First-principles data

Q: What does scalar-relativistic r²SCAN give for an isolated K⁰–Ru⁰ atom pair (most stable electronic state found)?
A: The ε_HOMO(R = 0.25 Å) is -5.67 eV, the ε_HOMO(R = 0.3 Å) is -4.55 eV, the ε_HOMO(R = 0.35 Å) is -5.45 eV, the ε_HOMO(R = 0.4 Å) is -6.16 eV, the ε_HOMO(R = 0.45 Å) is -5.22 eV and the ε_HOMO(R = 0.5 Å) is -4.45 eV.

Task: estimate the r²SCAN+rVV10 result for the reaction HfCl4 → HfCl3* + Cl* at a full inhibitor layer of ethanol (bound by EtOH → C2H5O* + ½ H2; 6.7 per nm²), less one molecule per cell, on bare W(110) (1.48 nm² cell) (remark: not checked against measurements; from a constrained structure, not a true saddle; the inhibitors move aside, over an unknown barrier; the reference layer relaxed to a lower form; the top may be a constrained point on the way into the layer).
Answer: ΔETS (vs. separated reactants) 0.00 eV and inhibitor-induced shift in transition-state energy (inhibited minus uninhibited surface, each at its best site) 3.02 eV

Task: estimate the HSE06 on r²SCAN geometries result for a Zn atom (bonded to 4 O; to 5 O without the defect; 3.08 Å from the defect) at an O vacancy (charge +2; the missing O was bonded to 2 Ga and 1 Zn; nearest metals Zn at 2.1 Å, Ga at 2.3 Å, Ga at 2.8 Å, Zn at 3.1 Å and In at 3.1 Å) in amorphous In-Ga-Zn oxide (In:Ga:Zn = 2:1:2) (remark: such values missed their lab check; a learned potential made the glass; the sign means little, as η is near 1).
Answer: nuclear quadrupole coupling constant C_Q of ⁶⁷Zn -26.7 MHz

Q: What does r²SCAN give for an O atom (bonded to 3 In; to 4 In without the defect; 3.59 Å from the defect) at an O vacancy (charge +2; the missing O was bonded to 1 In and 2 Ga; nearest metals Ga at 2.3 Å, In at 2.5 Å, Ga at 2.6 Å, In at 3.1 Å and In at 3.6 Å) in amorphous In-Ga-Zn oxide (In:Ga:Zn = 2:1:1) (remark: not checked against measurements; a learned potential made the glass; without the cell's charged background, about 0.2 eV higher per unit of positive charge; with the core hole its sign may differ)?
A: The O 1s binding energy shift in the initial-state approximation, relative to the O mean in the pristine film is -0.33 eV and the ΔEB(O 1s, initial state) with respect to the same site in the defect-free cell is -0.69 eV.